When a Zn atom (bonded to 5 O; 3.18 Å from the defect) at interstitial H (charge -1; as a hydroxyl; nearest metals In at 2.6 Å, In at 2.7 Å, Zn at 2.8 Å, Ga at 2.8 Å and Zn at 3.2 Å) in amorphous In-Ga-Zn-O (In:Ga:Zn = 2:1:1) is calculated with DFT-r2SCAN (remark: not checked against measurements; a learned potential made the glass; it may ionize in a larger cell; metals trap two of the electrons, and in HSE06 such forms are almost never as stable as charge +1; without the cell's charged background, about 0.2 eV higher per unit of positive charge; with the core hole its sign may differ), the Zn 1s BE shift (initial state only) vs. mean Zn BE of the defect-free film is 0.10 eV and the initial-state Zn 1s core-level binding energy shift relative to the same atom in the defect-free structure is 0.11 eV.
When the gas-phase dissociative ionization e⁻ + AsOBr → AsO + Br⁺ + 2 e⁻ is calculated with B2GP-PLYP-D3(BJ)//ωB97X-D3(BJ) (remark: not checked against measurements), the thermodynamic threshold (T = 0 K) is 14.48 eV.